Within ωB97M-V//ωB97X-D3(BJ), the exchange reaction MoF₆(g) + Al(N(CH₃)₂)3(g) → Mo(N(CH₃)₂)F₅(g) + Al(N(CH₃)₂)2F(g) is found to have a transmission coefficient κ (Eckart tunneling, highest TS, 100 °C) of 1, a transmission coefficient κ (Eckart tunneling, highest TS, 200 °C) of 1, a transmission coefficient κ (Eckart tunneling, highest TS, 300 °C) of 1 and a transmission coefficient κ (Eckart tunneling, highest TS, 400 °C) of 1.
Within ωB97M-V//ωB97X-D3(BJ) (ωB97X-V for some structures), the gas-phase reaction Ru(cymene) + Si(NH2)4 → RuH(NHSi(NH2)3)(cymene) (second reactant: a molecular model of an amino group; surface modeled: silicon nitride; cymene: p-cymene) (remark: another of the model's groups binds in the highest saddle, which may lie too low) is found to have a ratio of the Eckart tunneling-corrected to the uncorrected rate constant at 100 °C (highest TS, singlet pathway) of 1, a ratio of the Eckart tunneling-corrected to the uncorrected rate constant at 200 °C (highest TS, singlet pathway) of 1, a ratio of the Eckart tunneling-corrected to the uncorrected rate constant at 300 °C (highest TS, singlet pathway) of 1 and a ratio of the Eckart tunneling-corrected to the uncorrected rate constant at 400 °C (highest TS, singlet pathway) of 1.